Simulation summary

PBEsol gives a neutral H interstitial in Sc6Al2N [Fm-3m] (36-atom cell, from the pure elements) a ΔEf of -0.9 eV. HSE06 predicts that a neutral Cu-on-La antisite (15-fold site) in La3Fe2Cu2Si4 [Immm] (33-atom cell, from the pure elements) (remark: doubtful: it includes the strain energy of another functional's geometry) has a ΔEf of 3.6 eV. PBEsol predicts that the neutral point defect V_{Y} in tetragonal Y₂Co₃AlGe₄ [P-4m2] (30-atom supercell, elemental reference states) has a ΔEf of 4.6 eV. PBEsol gives the neutral point defect V_{Ni} in orthorhombic La₂YNi [Pnma] (32-atom supercell, elemental reference states) a ΔEf of 1.0 eV. TM predicts that the neutral point defect V_{S} (6-fold site) in rhombohedral silver indium sulfide [R3m] (28-atom supercell, elemental reference states) (remark: doubtful: it includes the strain energy of another functional's geometry) has a ΔEf of 1.8 eV. MACE-MPA-0 (machine-learned potential) predicts that the neutral point defect V_{Si} (site 2 of 5) in trigonal SnSi₁₁ [P31m] (in the tin-rich limit, using a cell of 36 atoms) has a ΔEf of 2.3 eV. PBEsol predicts that the neutral point defect V_{Al} (site 1 of 3) in monoclinic zirconium trialuminide [C2/m] (in the aluminum-rich limit, using a cell of 32 atoms) (remark: doubtful: it relaxed to a cell whose proportions differ from the given one's by over 8%) has a ΔEf of 2.1 eV. PBEsol predicts that the neutral point defect In_{P} in orthorhombic InGaPSb [I2₁2₁2₁] (32-atom supercell, elemental reference states) has a ΔEf of 1.8 eV. HSE06 gives the neutral point defect V_{Ti} (13-fold site) in monoclinic Ti₃Ni₄Si₄ [C2/m] (33-atom supercell, elemental reference states) (remark: doubtful: it includes the strain energy of another functional's geometry) a ΔEf of 4.0 eV. LAK predicts that the neutral point defect Oᵢ in monoclinic Ag₃BrI₂ [Cm] (30-atom supercell, elemental reference states) (remark: doubtful: it includes the strain energy of another functional's geometry) has a ΔEf of 0.9 eV. SOGGA gives the neutral point defect V_{Se} in monoclinic CuMnSeTe [Cm] (32-atom supercell, elemental reference states) (remark: doubtful: it includes the strain energy of another functional's geometry) a ΔEf of 2.9 eV. PBEsol predicts that the neutral point defect V_{Ru} (site 2 of 3) in triclinic Ta₂Ru₅Al₃ [P-1] (30-atom supercell, elemental reference states) has a ΔEf of 2.6 eV.